Calculated properties

cubic Hf6Ni16Ge7 (space group Fm-3m, #225); PBE (remark: doubtful: it includes the strain energy of another functional's geometry); enthalpy of formation -0.6 eV atom⁻¹
rhombohedral Bi2Se3 (space group R-3m, #166), sheet, 1L nanosheet; LDA; enthalpy of formation -0.3 eV atom⁻¹
monoclinic Ti3MoSe4Te3S (space group Pm, #6); SCAN (remark: doubtful: it includes the strain energy of another functional's geometry); enthalpy of formation -0.8 eV atom⁻¹
monoclinic IrNiGe2 (space group P2_1/m, #11); PW91; enthalpy of formation -0.3 eV atom⁻¹